Q: What does DFT-r2SCAN give for ZnAl2O4 spinel in Fd-3m?
A: The crystal density is 4.62 g/cm^3, the formation energy with respect to competing phases is -66 meV/atom and the cohesive energy per atom is 5.76 eV atom⁻¹.
Experiment gives it a density of 4.55 g/cm³ (gahnite).